Calculated properties

PBEsol on HSE06 geometries predicts that interstitial W in 4H-SiC in P63mc (4H polytype, charge +1, spin 1/2, about C3v symmetry, nucleus: C with 4 Si at 1.88 to 1.89 Å, 5.06 Å from the atom with the most spin, mean of 3 alike) has an A_iso(¹³C) of 8.66 MHz, a ¹³C anisotropic hyperfine parameter b (A∥ = a + 2b) of 0.66 MHz and a spin density integrated over the atom's Voronoi cell of 0.006 electrons.

PBEsol on HSE06 geometries gives a chlorine substitutional (ClC) in cubic diamond (carbon) (charge +2, spin 1/2, about C3v symmetry, nucleus: C with 3 C at 1.48 Å and 1 Cl at 2.05 Å, with the most spin) an A_iso(¹³C) of 91.0 MHz, a ¹³C anisotropic hyperfine parameter b (A∥ = a + 2b) of 61.4 MHz and a spin density integrated over the atom's Voronoi cell of 0.489 electrons.